Computed values

Within HSE06 with spin–orbit coupling, Ca2CuZn2P3 (P6_3/mmc) is found to have a σ/τ (undoped, 600 K) of 0.0020 ×10¹⁸ per Ω m s and a σ/τ (undoped, 900 K) of 0.067 ×10¹⁸ per Ω m s.
Sr2NBr (R-3m) (for T = 600 K) was studied in r²SCAN, where its ω at 50% κph accumulation (100 nm grains) equals 71 cm-1 and its ω at 90% κph accumulation (100 nm grains) equals 148 cm-1.
Ba5Te4Se (Immm) (at 600 K) was studied in r2SCAN+rVV10, where its size of cubic forces relative to harmonic forces in per cent for classical thermal motion equals 29, its Γ_4ph as a percentage of Γ_total for heat-carrying phonons equals 24 and its wave-like tunneling share of κL in percent equals 13.
Within r2SCAN with spin–orbit coupling, electrons in fergusonite YNbO4 (C2/c) is found to have a 600 K Seebeck coefficient when doped to 1e+18 carriers per cubic centimeter of -764 μV K⁻¹, a 600 K Seebeck coefficient when doped to 1e+19 carriers per cubic centimeter of -566 μV K⁻¹, a 600 K Seebeck coefficient when doped to 1e+20 carriers per cubic centimeter of -369 μV K⁻¹ and a 600 K Seebeck coefficient when doped to 1e+21 carriers per cubic centimeter of -182 μV K⁻¹.
Within r²SCAN, BaZn2Si2O7 (Cmcm) (for T = 600 K) is found to have a κL of 1.6 W m-1 K-1, an isotopically pure lattice thermal conductivity of 1.6 W m-1 K-1, a lattice thermal conductivity at a crystallite size of 100 nm of 1.4 W m-1 K-1, a thermal diffusivity of the lattice of 0.60 mm²/s, a CV/V of 2.63 MJ/(m³ K) and a heat-capacity-weighted anharmonic linewidth (% of frequency) of 5.3.
Within r2SCAN+rVV10, ordered InSb0.25As0.75 (P-43m) (for T = 300 K) is found to have a median mean free path of heat-carrying phonons of 240 nm, a median group velocity of heat-carrying phonons of 2.1 km/s and a median phonon lifetime (heat-carrying modes) of 120 ps.
CaTi2O5 (Pmmn) (at 600 K) was studied in r²SCAN, where its lattice thermal conductivity κL in the a direction equals 4.7 W m-1 K-1, its b-axis lattice thermal conductivity equals 3.0 W m-1 K-1 and its c-axis phonon thermal conductivity kph equals 2.5 W m-1 K-1.
Na2CuV2O4F6·2H2O (P2_1/c) was studied in r2SCAN and HSE06, where its static relative permittivity equals 8.
Within r²SCAN, CdAs2O6 (P-31m) is found to have an E_f of -1.4 eV/atom.
Within r²SCAN, InGa3O6 (P-1) is found to have an average vibrational frequency of the indium atoms of 180 cm-1, an average vibrational frequency of the gallium atoms of 243 cm-1 and an average vibrational frequency of the oxygen atoms of 475 cm-1.
LuCuW2O8 (P2/c) was studied in HSE06, where its high-frequency dielectric constant equals 5.13, its index of refraction equals 2.27, its birefringence Δn equals 0.273, its optical reflectivity at photon energies below Eg equals 0.150 and its electronic dipole polarizability equals 19.8 Å³ per formula unit.
Within r²SCAN, Hf2ZrNi4Bi4 (I-42m) is found to have a second-order elastic constant C11 of 195 GPa, a second-order elastic constant C12 of 65.1 GPa, a second-order elastic constant C13 of 63.3 GPa, a second-order elastic constant C33 of 188 GPa, a second-order elastic constant C44 of 55.1 GPa and a second-order elastic constant C66 of 59.2 GPa.